First-principles data

When cubic Al2Ni (space group Fm-3m) is calculated with HSEsol, the average volume per atom is 14.6 A^3/atom.
When orthorhombic InBa2P2 (space group Cmc21) (biaxial ε∥ = +1%, (001) plane) is calculated with r2SCAN, the average volume per atom is 32.8 A^3/atom.